Within r2SCAN on r2SCAN+rVV10 geometries, a C atom (in C9H15Pt; bonded to 3 H and Pt; one of 3 alike) of the adsorbed product of the step Pt(MeCp)Me3 → C9H15Pt* + H* (Pt(MeCp)Me3 dissociates at a C-H bond of the ring's methyl) on clean (0001) surface of ruthenium (surface coverage 0.99 nm⁻²) (remark: the product may have lower forms) is found to have a ground-state Bader charge of C of -0.12 e and a range of initial-state C 1s core-level shifts among like atoms (max − min) of 0.06 eV.
Within PBE0-D3(BJ), gaseous TaCl4(SH) is found to have a shortest Ta-Cl bond in the coordination sphere of the central atom of 2.266 angstrom, a longest Ta–Cl distance from central atom to ligand of 2.305 angstrom, a Ta-L bond length (L bound through S) of 2.363 angstrom, a central Ta atomic charge from intrinsic atomic orbitals of 1.24 e and a net atomic charge of the central tantalum atom by Bader partitioning of 2.52 e.
Within HSE06 on r2SCAN geometries, an O atom (bonded to 2 In, 1 Ga and 1 Zn; 3.54 Å from the defect) at an O vacancy holding one H (charge -1; as H on metal; the missing O was bonded to 1 In, 1 Ga and 1 Zn; nearest metals In at 1.8 Å, Zn at 1.9 Å, Ga at 2.1 Å, In at 2.7 Å and In at 3.5 Å) in a-InGaZnO4 (remark: such values missed their lab check; a learned potential made the glass; it may ionize in a larger cell; metals trap two of the electrons, and in HSE06 such forms are almost never as stable as charge +1) is found to have a ¹⁷O quadrupolar coupling constant C_Q of -2.27 MHz.
One triplet O2 molecule in densified a-SiO2 (energetically preferred site in one glass model, centered 2.8 Å from the nearest atom of the unperturbed network, closest approach O–O at 2.69 Å, guest at rest) was studied in r2SCAN+rVV10 (remark: the glass is a bond-switching model; the search can miss sites where the gas takes an electron or reacts), where its highest harmonic normal-mode frequency of the gas species with the glass network fixed equals 1630 cm-1, its 2nd highest harmonic normal-mode frequency of the gas species with the glass network fixed equals 180 cm-1, its harmonic vibrational frequency of the guest's 3rd highest mode with the glass atoms frozen equals 150 cm-1, its 4th highest harmonic vibrational wavenumber of the guest in the rigid glass equals 130 cm-1, its 5th highest harmonic vibrational wavenumber of the guest in the rigid glass equals 80 cm-1 and its 6th highest harmonic vibrational wavenumber of the guest in the rigid glass equals 40 cm-1.
Within DFT-HSE06, Li_In in bixbyite indium oxide (charge -1, spin 1/2, on the In site with 6 O at a mean 2.19 Å, about C1 symmetry, nucleus: In with 6 O at 2.11 to 2.20 Å, 2.17 Å from the atom with the most spin) (remark: this charge is never the stable one) is found to have a NQCC of ¹¹⁵In of -158 MHz, a η_EFG of 0.23, a local spin population from Voronoi analysis of -0.009 electrons, a s contribution to the site's PAW-sphere spin magnetisation of -0.005 electrons, an atomic p spin population ρ_p (PAW sphere) of -0.007 electrons and a d-orbital spin population in the atom's PAW sphere of -0.001 electrons.
Within B2GP-PLYP-D3(BJ)//ωB97X-D3(BJ), the gas-phase dissociative ionization e⁻ + ZrCl3(dmp) → ZrCl3 + dmp⁺ (rearranged) + 2 e⁻ (dmp: 3-dimethylaminopropyl) (remark: not checked against measurements) is found to have a thermodynamic energy threshold E_thr at 0 K of 8.81 eV.
Within rev-vdW-DF2//r2SCAN+rVV10, the reaction [C4H9O3P]H* + Ru(EtCp)2 → [C4H9O3P]Ru(EtCp)* + EtCpH (Ru(EtCp)2 = bis(ethylcyclopentadienyl)ruthenium) at a full inhibitor layer of butylphosphonic acid (bound by BuPO3H2 + OH* → PC4H10O3* + H2O; 1.4 per nm²) on amorphous WO3 with 4.1 OH/nm² (model of the native oxide on W) (A = 1.46 nm² per cell) (remark: not checked against measurements; may be too low, as electrons probably enter the slab's coarsely sampled conduction band; one patch of a glass that a learned potential made) is found to have a transition-state energy referenced to the reactants at infinite separation of 1.60 eV, an energy change of reaction from isolated reactants to adsorbed products of 0.70 eV and a ΔE_r for non-interacting reactants going to non-interacting products of 1.73 eV.
Within transition-state theory on RPBE//r2SCAN+rVV10, the reaction SiH3Cl(g) → SiH2Cl* + H* (dissociative adsorption) at neighbouring atoms of two dimers in one row (bare Si and bare Si) on 2×1 reconstruction of the clean Si(001) surface (A = 2.36 nm² per surface cell) (remark: r2SCAN+rVV10 missed its lab check on barriers; the path was followed in a higher electronic state) is found to have a base-10 logarithm of the per-site rate (s⁻¹, per free site) of barrier crossing from the gas at 1 Torr and 400 °C of -1.7, a base-10 logarithm of the per-site rate (s⁻¹, per free site) of barrier crossing from the gas at 1 Torr and 600 °C of -0.8, a base-10 logarithm of the per-site rate (s⁻¹, per free site) of barrier crossing from the gas at 1 Torr and 800 °C of -0.2 and a base-10 logarithm of the per-site rate (s⁻¹, per free site) of barrier crossing from the gas at 1 Torr and 1000 °C of 0.3.
Within PBEsol on r2SCAN geometries, an added Sn atom in a-AlN (q = +4, midgap Fermi level, mean over the most stable site in each supercell) (remark: not checked against measurements; a learned potential made the glass) is found to have a heat of solution relative to bulk Sn of 4.45 eV and a solution energy relative to a free tin atom of 0.89 eV.
AlMe2Cl adsorbate on pristine TiC(100) (associative (non-dissociative) adsorption at 0.82 nm⁻²) was studied in r2SCAN+rVV10, where its Bader charge on the adsorbate (net, positive for electron loss) equals 0.03 e and its ΔWF on adsorption equals 0.29 eV.
A Cl atom (bonded to Hf, and to Ru of the surface; one of 4 alike) of intact adsorbed HfCl4 on bare (110) face of RuAl (surface coverage 1.00 nm⁻²) was studied in RPBE ΔSCF on r2SCAN+rVV10 geometries (remark: not checked against measurements; at best metastable, as a reacted form is lower), where its Cl 2p3/2 BE shift (after adding the work function of the surface without adsorbates, reference: Cl attached to Hf in HfCl4 vapor) equals -2.70 eV.
Within rev-vdW-DF2//r2SCAN+rVV10, the reaction MoCp2H2 → MoH2(C5H5)* + C5H5* (MoCp2H2 = bis(cyclopentadienyl)dihydridomolybdenum) on bare (001) face of TiSi2 in the C54 structure (Strukturbericht notation) (A = 1.57 nm² per cell) (remark: r2SCAN+rVV10 missed its lab check on barriers; a higher saddle may lie on the way; other bonds change too; the slab has a lower form) is found to have a transition-state energy referenced to the reactants at infinite separation of -1.00 eV.